{"formula": "4H-SiC", "sg": "P63mc", "case": "vacancy of Si next to interstitial O, 4H polytype, charge -1, spin 1/2, on the hexagonal site of Si, about Cs symmetry, nucleus: Si with 4 C at 1.82 to 1.89 Å, 1.82 Å from the atom with the most spin, mean of 2 alike", "xc": "r2SCAN on HSE06 geometries", "Voronoi spin population of the atom [electrons]": 0.009}
{"formula": "β-Si3N4", "case": "Ta incorporated on the Si sublattice, charge 0, spin 1/2, about Cs symmetry, nucleus: Si with 4 N at 1.69 to 1.74 Å, 3.04 Å from the atom with the most spin, mean of 2 alike", "xc": "r2SCAN on HSE06 geometries", "Voronoi spin population of the atom [electrons]": 0.013}
{"formula": "Si", "case": "Mn on a lattice site, charge 0, spin 3/2, about C3v symmetry, nucleus: Si with 4 Si at 2.33 to 2.36 Å, 3.85 Å from the atom with the most spin, mean of 3 alike", "xc": "r2SCAN on HSE06 geometries", "remark": "may be spin-contaminated", "Voronoi spin population of the atom [electrons]": 0.002}
{"formula": "α-quartz SiO2", "case": "complex formed by C incorporated on the O sublattice and C incorporated on the O sublattice, charge +1, spin 1/2, about C1 symmetry, nucleus: Si with 2 O at 1.57 Å and 2 C at 1.82 to 1.87 Å, 1.87 Å from the atom with the most spin", "xc": "r2SCAN on HSE06 geometries", "remark": "this charge is never the stable one", "Voronoi spin population of the atom [electrons]": 0.214}